First-principles data

Calculations on WRh$_4$Al$_3$ in I4/mmm with TPSS (remark: doubtful: it includes the strain energy of another functional's geometry) yield a ΔH$_f$ of -0.65 eV atom⁻¹.
With HSE06, we obtain for ZnLi$_2$SiTe$_4$ in I$\bar{4}$2m a calculated band gap E$_g$ of 1.80 eV.
Calculations on YNbSe4 in C2/c (+2.25% biaxial strain in the (100) plane) with HSE06 yield a calculated minimum direct band gap of 0.935 eV.
Calculations on V$_4$TiC$_5$ in R$\bar{3}$m (-2% biaxial strain in the (0001) plane) with r²SCAN yield an a-axis lattice constant of 2.896 Å, a c-axis lattice parameter of 36.60 Å, a crystallographic density D$_x$ of 5.841 g/cm3, an average nearest-neighbor distance ⟨d$_{NN}$⟩ of 2.060 Å, a shortest C–neighbor distance in the first coordination shell of 2.043 Å and a d$_{max}$ from C to its first coordination shell of 2.113 Å.
With r²SCAN, we obtain for ZnAl$_2$HfN$_4$ in Pm a crystallographic density D$_x$ of 6.185 g/cm3, an average nearest-neighbor distance ⟨d$_{NN}$⟩ of 1.918 Å, an a-axis lattice constant of 5.287 Å, a lattice parameter b of 3.268 Å, a c-axis lattice parameter of 5.499 Å and a β (conventional cell) of 90.54 °.
Calculations on Na$_2$Sb$_2$TeSe$_3$ in P1 with LDA yield a calculated minimum direct band gap of 0.738 eV.
Calculations on IrIn$_2$BiO$_8$ in Cmmm with SevenNet-l3i5 (machine-learned potential) (remark: without LO-TO splitting) yield a maximum zone-center phonon frequency (no LO-TO splitting) of 715 cm⁻¹.
Calculations on Ru4Pt in Immm (on the lattice of Ru4Ni) with vdW-DF-cx yield a mean density of states in a window of roughly ±0.2 eV centred on E$_F$ of 0.817 states/eV per atom.
Calculations on Cs$_4$Tl$_4$Te$_4$SeS in P$\bar{1}$ (-2.25% biaxial strain in the (001) plane, other dimensions held) with PET-OMat-S+D3(BJ) (machine-learned potential) yield an energy relative to the unstrained structure of 4.899 meV atom⁻¹ and a direction-averaged in-plane stress σ$_{ip}$ (positive for tension) of -0.857 GPa.
Calculations on BaCuTeO$_6$ in P$\bar{3}$1m with r²SCAN yield an atomic volume of 15.4 Å³ per atom.
Calculations on LuScCu$_2$O$_2$Se$_2$ in P4mm (-4.5% uniaxial strain along [110]) with GGA-PBEsol yield a strong-absorption edge at α = 10 × 10⁴ cm⁻¹ of 2.104 eV, a reflectance at 589 nm of 35.64 %, a 589 nm refractive index of 3.903, a k (589 nm) of 0.467, a 193 nm refractive index of 2.189 and a k (193 nm) of 2.292.
Calculations on AgCu$_2$S$_2$O$_{10}$ in C2/m with GGA-PBEsol (remark: doubtful: a label or description may not fit the structure that was computed) yield an atomic volume of 12.2 Å³ per atom.